First-principles data

barium magnesium germanide BaMg6Ge2 [P4/mmm], compare: mixture by PBEsol => volume calculated with the PBEsol functional 23.50 Å³ per atom, E_form at the PBEsol level -0.278 eV per atom
nickel zinc germanide Ni2ZnGe2 [P-3m1] by r²SCAN => average vacancy-set energy 0.21 eV
Gd3Ni6Ga2 [Im-3m], (100) surface by r²SCAN => surface energy σ 1.56 J/m2
ZnSn(BO3)2 [R-3] by r²SCAN => shear modulus 77 GPa, modulus of elasticity 202 GPa
hafnium zirconium gallium nitride Hf2ZrGaN [Cmcm] by r²SCAN => mean atomic volume 16.6 Å³ per atom
AgCu2SbSe4 [I-42m], (102) surface by r²SCAN => WF 5.43 eV
strontium scandium oxide Sr3Sc4O9 [R3] by a fit to the RPA's screening (on r²SCAN's bands) => inverse range of the dielectric screening 1.41 Å⁻¹
radium tantalum oxide Ra3Ta4O12 [Im-3m] by r²SCAN => shear modulus 121 GPa, modulus of elasticity 302 GPa
MnTe8S6O29(SO3) [P1] by r²SCAN (remark: the magnetic order is undecided) => net magnetization 0.06 μ_B/atom
niobium nitride Nb2N3 [Pnma] by revTPSS => theoretical density 7.58 g/cc, DOS at the Fermi level 0.26 per eV per atom
Pr2Pd3Al5 [Ibam] by r²SCAN => formation energy per atom -0.82 eV per atom
hafnium copper silicide HfCuSi [Pnma], (112) slab by r²SCAN => WF 4.32 eV
Sc-Cu-Ag compound Sc4CuAg2 [I4/mmm] by r²SCAN => mean atomic volume 19.8 Å³ per atom
InPS4 [I-4] by r²SCAN+rVV10 => theoretical density 3.16 g/cc, energy above the lowest-energy combination of other phases 1 meV/atom, cohesion energy 3.58 eV per atom; vs experimental value: density 3.177 g/cm³ (tetragonal, calculated from X-ray cell)
barium zirconium niobium oxide Ba2ZrNb2O9 [P6_3/mmc] by HSE06 => calculated E_g 3.51 eV
Ac4GeTe3 [Cmmm], (010) surface by r²SCAN => surface energy σ 0.51 J/m2